DFT results

We ran r2SCAN on hexagonal Nb36CuGa17C18 (space group P-6m2) and found that its net moment is 0.00 μB/atom.

When a neutral tellurium-site vacancy (V_Te) in orthorhombic CsLaCdTe3 (space group Cmcm) is calculated with r2SCAN+rVV10, the change of the net moment by a vacancy is 0.00 μB.

When orthorhombic CsVWO6 (space group Ima2) is calculated with HSE06, the computed least direct gap is 3.92 eV and the computed band gap with spin-orbit coupling is 3.80 eV.

When orthorhombic TaMo7F48 (space group Immm) is calculated with HSE06+D3, the energy of formation is -2.46 eV/atom.

When a (221)-oriented perovskite-type LuRh3B surface is calculated with PBEsol, the surface energy is 2.58 J/m2.

We ran r2SCAN on tetragonal CaAg2Ge2 (space group I4/mmm) and found that its density is 6.54 g/cm³, its energy above competing phases is 14 meV/atom, its cohesive energy is 3.44 eV/atom and its states at Fermi level is 0.27 per eV per atom.

When the (001) surface of Mn4Fe3Al (space group Cm) is calculated with r2SCAN, the surface energy is 2.23 J/m2.

We ran r2SCAN+rVV10 on P4O6 (space group P21/m) and found that its net moment is 0.00 μB/atom.

When a (110)-oriented tetragonal NiCdIn4 surface (space group I4/mcm) is calculated with RPBE (remark: on the second side of (110), next to Ni), the barrier to splitting gaseous H2 in RPBE is 0.47 eV, the transition-state energy for splitting H2 in RPBE is 0.47 eV and the energy of H2's fragments side by side in RPBE is 0.29 eV.

When tetragonal Sr4CdO5 (space group I4/m) is calculated with r2SCAN, the shear modulus is 55 GPa and the Young's modulus is 139 GPa.

When BiInTe (space group Pnma) is calculated with HSE06 with spin-orbit coupling, the excess of the least direct gap over the band gap by HSE06 with spin-orbit coupling is 0.02 eV and the narrowing of HSE06's band gap by spin-orbit coupling is 0.56 eV.

We ran PET-MAD, by classical dynamics at 300 K on Sc3TaN4 (space group Cmmm) (temperature: 1600) and found that its linear thermal expansion at 300 K in dynamics under a universal potential is 9.0 10⁻⁶/K.

We ran r2SCAN+rVV10 on monoclinic Zn2GeSiN4 (space group P2_1) and found that its density is 5.56 g/cm³, its energy above competing phases is 5 meV/atom and its cohesive energy is 4.63 eV/atom.

We ran r2SCAN on the (10-10) surface of Ti2CS (space group P63/mmc) and found that its surface energy is 1.79 J/m2.

We ran r2SCAN on olivine-type Mg2SiS4 and found that its density is 2.44 g/cm³, its energy above competing phases is -45 meV/atom and its cohesive energy is 4.16 eV/atom.

When Th2Mg3Cd (space group P63/mmc) is calculated with r2SCAN+rVV10, the net moment is 0.00 μB/atom.

When a (10-1)-oriented monoclinic Cu2MoO5 surface (space group C2/m) is calculated with r2SCAN, the ionization energy is 6.65 eV.

We ran G0W0 with spin-orbit coupling on orthorhombic Mg2CdTeSe2 (space group Cmc2_1) and found that its computed band gap is 3.28 eV.

When orthorhombic Zr3Fe4Si4 (space group Immm) is calculated with r2SCAN+rVV10, the net moment is 0.00 μB/atom.

When a (100)-oriented cubic Al5Se8 surface (space group F-43m) is calculated with r2SCAN, the work function is 5.86 eV.

When an interstitial silver atom (Ag_i) in rhombohedral CdGaSbTe (space group R3m) is calculated with the study of a defect (r2SCAN+rVV10, against HSE06's band edges), the defect's formation energy in mid-gap, under the growth that favours it is 0.93 eV and the interstitial's formation energy in mid-gap, from its element is 0.93 eV.

When hexagonal Pt2Te (space group P6_3/mmc) is calculated with r2SCAN, the density is 14.65 g/cm³, the energy above competing phases is 65 meV/atom, the cohesive energy is 4.73 eV/atom and the states at Fermi level is 0.50 per eV per atom.

When orthorhombic PbErCuSe3 (space group Pnma) is calculated with r2SCAN, the volume is 23.9 Å³/atom.

We ran r2SCAN on a (001)-oriented orthorhombic BaAg2SnS4 surface (space group I222) and found that its surface energy is 0.32 J/m2.